Compound	Symmetry	Case	Functional	Remark	Result
Ga$_4$Al$_4$Se$_7$S	P3m1, trigonal	at 3 GPa	HSE06+D3	-	computed VBM–CBM gap 1.52 eV
CrTi$_5$HfN$_7$	R3m, rhombohedral	-	DFT (r2SCAN)	-	ΔH$_f$ -1.76 eV/atom
Au5Ge	R32	-	optB88-vdW	-	ΔH$_f$ 0.04 eV/atom
Zn$_3$MnO$_4$	Pmmm, orthorhombic	-	MACE-MPA-0 (machine-learned potential)	-	VRH shear modulus G 55.13 GPa; modulus of elasticity (Hill average) 149.0 GPa; highest Γ-point phonon frequency of the simulation cell 507.5 1/cm; VRH Poisson's ratio 0.351; aggregate compressional wave velocity V$_P$ 6.245 km s⁻¹; shear sound speed (polycrystalline) 2.988 km s⁻¹
NaPbLaBr6	P3	-	PET-MAD-S 1.6 (machine-learned potential)	without LO-TO splitting	maximum zone-center phonon frequency (no LO-TO splitting) 152 1/cm
copper(II) tantalate (CuTa$_2$O$_6$)	P$\bar{4}$2$_1$m, tetragonal	-	WC	doubtful: it includes the strain energy of another functional's geometry	configurational energy (P42/mnm ordering taken as zero) 8.493 meV/atom
V2Pt2S6TeSe	Cm	on the lattice of Nb2Pt2S6TeSe	vdW-DF	-	electronic DOS in a window of about ±0.4 eV centered on the Fermi energy 0.344 states/eV per atom; spin polarization ratio near the Fermi energy 50.88 %; maximum local spin moment 1.095 μ_B
Cu$_8$Ge	I4/mmm, tetragonal	at 5 GPa	DFT-PBEsol	-	computed VBM–CBM gap 0.00 eV